Simulation summary

## gaseous As(NEtMe)2(OH), name: bis(ethylmethylamino)(hydroxy)arsine
ωB97M-V//ωB97X-D3(BJ) results
remark: the ion is at best metastable
As 4p character of the added electron's orbital in the geometry-optimised anion: 64 %
N 2p character of the added electron's orbital in the geometry-optimised anion: 18 %
O 2p character of the added electron's orbital in the geometry-optimised anion: 10 %
rms radius of the added electron's orbital at the anion equilibrium geometry: 2.1 Å